## V_O near the a-ZrO2/a-SiO2 interface, 0.3 Å into the amorphous ZrO2 from interface 1, total charge 0, reaction: the O vacancy + H2 → 2 H on its cations
HSE results
remark: one path at one site in one model; the H2 is bound to the site; the reactants have a lower arrangement; not checked against measurements
energy of the initial state relative to the neutral site alone and H2 in the gas: 0.55 eV

## V_O near the a-HfO2/a-SiO2 interface, 1.5 Å into the amorphous SiO2 from interface 1, total charge 0, reaction: the O vacancy + H2 → 2 H on its cations
r²SCAN results
remark: one path at one site in one model; the H2 is bound to the site; not checked against measurements
energy of the initial state relative to the neutral site alone and H2 in the gas: 0.03 eV
energy of the transition state relative to the neutral site alone and H2 in the gas: 0.16 eV
energy of the final state relative to the neutral site alone and H2 in the gas: -0.67 eV